F6 In1 Mo1 Rb2 [Fm-3m, No. 225] was studied in r2SCAN+U, where its nearest-neighbour bond length d(Mo–F) equals 2.06 Å, its nearest-neighbour bond length d(In–F) equals 2.55 Å and its nearest-neighbour bond length d(Rb–F) equals 3.27 Å.